First-principles data

- fluorinated monoclinic HfO2(001), with 7.6 bridging F per nm², etch step HCl(g) → Cl (on 1 Hf) + H (on 1 O) (HCl splitting its H-Cl bond, starting over Hf and O), 1.06 nm² cell: r2SCAN+rVV10 (remark: not checked against measurements; no saddle was found; the surface is metastable, as it has a lower form) transition-state energy relative to the initial state of the path 0.00 eV
- Si(110), with one H on each top Si atom, reaction GeH4 → GeH3* + H* (opening one of the surface's Si-Si bonds), 1.25 nm² cell: ωB97M-V//r2SCAN+rVV10 (remark: r2SCAN+rVV10 missed its lab check on barriers) barrier height measured from the adsorbed state 2.89 eV, TS energy relative to separated reactants 2.70 eV